DFT results

The Hf-P pair (Hf_Si–P_Si) in beta-silicon nitride (P63/m) (charge 0, spin 1/2, about C1 symmetry, nucleus: Si with 4 N at 1.73 to 1.74 Å, 4.61 Å from the atom with the most spin) was studied in r²SCAN on HSE06 geometries (remark: this charge is never the stable one; the isotropic part lacks core polarization), where its isotropic HFCC of ²⁹Si equals -68.6 MHz and its ²⁹Si anisotropic hyperfine parameter b (with A∥ = a + 2b) equals -4.14 MHz.

The C-F pair (C_Si–F_C) in 4H-silicon carbide (4H polytype, charge +2, spin 1/2, on the hexagonal site of Si and the quasi-cubic site of C, about Cs symmetry, nucleus: Si with 4 C at 1.89 to 1.97 Å, 3.16 Å from the atom with the most spin) was studied in DD-PBE0 on HSE06 geometries (remark: the isotropic part lacks core polarization), where its isotropic HFCC of ²⁹Si equals -125 MHz and its ²⁹Si anisotropic hyperfine parameter b (with A∥ = a + 2b) equals -5.11 MHz.

The B-Ni pair (B_Si–Ni_i) in diamond cubic silicon (Fd-3m) (charge 0, spin 1/2, about Cs symmetry, nucleus: Si with 1 B at 2.17 Å, 3 Si at 2.38 to 2.42 Å and 1 Ni at 2.54 Å, 2.54 Å from the atom with the most spin) was studied in r²SCAN on HSE06 geometries (remark: another electronic state than HSE06's; the isotropic part lacks core polarization), where its isotropic HFCC of ²⁹Si equals -10.6 MHz and its ²⁹Si anisotropic hyperfine parameter b (with A∥ = a + 2b) equals -3.01 MHz.

Hf-site Sc in zircon-type hafnium silicate (charge 0, spin 1/2, about C1 symmetry, nucleus: Si with 4 O at 1.59 to 1.67 Å, 1.67 Å from the atom with the most spin) was studied in HSE (remark: a lower, rearranged state exists; the isotropic part lacks core polarization), where its isotropic HFCC of ²⁹Si equals 24.6 MHz and its ²⁹Si anisotropic hyperfine parameter b (with A∥ = a + 2b) equals -0.74 MHz.